V4S2Te3Se3 (Pm) by DFT-LDA (remark: doubtful: it includes the strain energy of another functional's geometry) => ΔH_f -0.64 eV per atom
Cd4MgSTe4 (Cm) by r2SCAN meta-GGA => electron band mass 0.13 m₀
orthorhombic SnPb2O4 (Pmc2_1, no. 26) by BEEF-vdW => calculated bandgap energy 0.63 eV
Ti2Cr2C3 (R3m) by DFT (PBEsol) => unit-cell parameter a 2.973 Å, c-axis lattice parameter 27.33 Å, mass density 5.615 g cm⁻³, mean nearest-neighbor separation 2.004 Å
monoclinic Mn2CoS2O4 (Cm, no. 8), -0.8% strain applied along the [010] axis by rVV10 => electronic density of states near the Fermi level (within about 0.2 eV) 0.415 states/eV per atom, electron spin polarization in an energy window around E_F 78.46 %, largest local magnetic moment (spin contribution) 2.585 Bohr magnetons, energy relative to the unstrained structure 0.109 meV/atom, uniaxial normal stress (compression negative) -0.738 GPa
rhombohedral COS (R3m, no. 160) by r²SCAN+D3(BJ) => hole effective mass (harmonic mean over directions) 3.583 m₀
tetragonal WMo2Ni2 (I4mm, no. 107), -1.6% strain applied along the [001] axis by PET-MAD-S 1.6 (machine-learned potential) => atomic volume 13.6 Å³/atom
tetragonal CS2 (P4_2/mnm, no. 136) by DD-RSH-CAM => calculated smallest valence-to-conduction band gap at the same k-point 5.881 eV
YPtMn (Pmma) by DFT (PBEsol) (remark: not the ground state) => ΔH_f -0.40 eV per atom
orthorhombic PbZrO3 (Pbam, no. 55), +2% equibiaxial strain in (001) by DFT (PBEsol) => hole effective mass (harmonic mean over directions) 0.661 m₀, energy relative to the unstrained structure 7.991 meV/atom, average of the two in-plane principal stresses (tension taken as positive) 4.251 GPa
CdClI (C2/m) by vdW-DF2 => atomic volume 34.0 Å³/atom
orthorhombic NiAgF4 (Cmmm, no. 65) by PBEsol+SOC => electronic density of states near the Fermi level (within about 0.2 eV) 0.404 states/eV per atom, largest local magnetic moment (spin contribution) 1.035 Bohr magnetons, maximum absolute m_orb over all atomic sites 0.117 Bohr magnetons